Calculated properties

Formula, Space group, System, Theory, Remark, Surface energy [J/m2]
NiSi2, #225, "(110) face, thickness t = 3.8 Å", DFT (PBE), doubtful: it includes the strain energy of another functional's geometry, 1.26